First-principles data

- a-SiO2 (4.1 OH/nm²), tris(dimethylamino)silane adsorbed, A = 1.45 nm² per cell: transition-state theory on r2SCAN+rVV10 (remark: not checked against measurements; one patch of a glass that a learned potential made; the slab has a lower form) Arrhenius activation energy E_a,des for desorption of the intact molecule, T = 250 °C 1.15 eV, log10 of the attempt frequency for molecular desorption in s⁻¹ at 250 °C 19.8, log10 of the molecular desorption rate constant in s⁻¹ at 150 °C 6.1, log10 of the molecular desorption rate constant in s⁻¹ at 250 °C 8.7, log10 of the molecular desorption rate constant in s⁻¹ at 350 °C 10.5, log10 of the molecular desorption rate constant in s⁻¹ at 450 °C 11.7